{"compound": "O vacancy with 2 added H atoms near the amorphous Al2O3/amorphous InGaZnO4 interface", "system": "1.5 Å deep in a-InGaZnO4, measured from interface 1", "method": "HISS", "remark": "one site in one model; a metastable level in HSE06; the passivant doesn't stay bonded at the defect; the same calculation in HSE06 missed its lab check", "Et − Ev (+3/+2), a-InGaZnO4 [eV]": 1.57}
{"compound": "S-decorated O vacancy near the interface of amorphous SiO2 on amorphous InGaZnO4 (interface model 2)", "system": "1.3 Å deep in a-InGaZnO4, measured from interface 2", "method": "TASK", "remark": "one site in one model; a metastable level in HSE06; the glass itself may hold the carrier; the same calculation in HSE06 missed its lab check", "Et − Ev (+1/0), a-InGaZnO4 [eV]": 0.01}